Computed values

sX-LDA run on ordered GeS₀.₂₅Se₀.₇₅ (No. 11), 2D slab, 1-layer slab finished: computed minimum direct energy gap = 1.639 eV
PBEsol run on CsNaPo (P4/nmm), (100) surface, 13.4 Å film finished: ionization potential (IP) = 3.77 eV
HSE06 run on FePt₄ (No. 87) finished: computed electronic band gap = 0.00 eV
r2SCAN+rVV10+SOC run on As₃BiS₆ (No. 11), 2D slab, 1-layer slab finished: ionization potential (IP) = 5.47 eV
r2SCAN run on KBa2O6I (R-3) finished: computed largest spacing between adjacent energy levels near the Fermi level = 3.709 eV, computed highest occupied to lowest unoccupied eigenvalue gap = 3.709 eV
HSE06+D3(BJ) run on SSeW (No. 6) finished: average electron effective mass = 0.50 m_e
PBEsol run on CV₃ (No. 63), sulfur dopant on a carbon site, 1 out of 6 finished: ΔE_sub = -0.82 eV
BEEF-vdW run on La6Sn3O2 (I4/mmm), (101) surface, 14.3 Å film finished: electronic density of states near the Fermi level (within about 0.2 eV) = 0.846 states/eV per atom